Computed values

crystal & symmetry & theory & remark & E$_{form}$ [eV/atom] \\
\hline
ZrTaNbSi$_6$ & No. 3 & r2SCAN meta-GGA & - & -0.50 \\
GeSb$_2$S$_4$ & No. 166 & optB86b-vdW & doubtful: it includes the strain energy of another functional's geometry & -0.38 \\
SnTaNbO6 & Cm & HSE06 hybrid DFT & - & -2.45 \\
LuZrGe & P4/nmm & HSE06 hybrid DFT & - & -0.79 \\
LaFe$_2$Si & No. 166 & rVV10 & - & -0.32 \\
YAlIn2F8 & P-1 & r2SCAN+rVV10 & - & -3.38 \\
MgZnPoTe & No. 9 & r2SCAN meta-GGA & - & -0.66 \\
Pb2Ge3C & Imm2 & DFT-LDA & - & 0.53 \\
GaBN$_2$ & No. 8 & DFT-LDA & doubtful: it includes the strain energy of another functional's geometry & -1.05 \\
Sn6SiO8 & F-43m & MACE-MPA-0 (machine-learned potential) & - & -1.74 \\
Zr$_3$S$_5$Se & No. 8 & HSE06+D3(BJ) & - & -1.81 \\
LaAuZn$_2$Ga & No. 44 & PET-OMat-S (machine-learned potential) & - & -0.52 \\
ordered Sn$_{0.4}$Si$_{0.2}$Ge$_{0.4}$ & No. 160 & rev-vdW-DF2 & - & 0.08 \\
SrPd2Sb & R-3m & HSE06 hybrid DFT & - & -0.94 \\
RbAuC$_2$ & No. 131 & DFT-LDA & doubtful: it relaxed to a cell whose proportions differ from the given one's by over 8% & 0.33 \\
Ag$_4$OSe & No. 99 & SCAN+rVV10 & - & -0.02 \\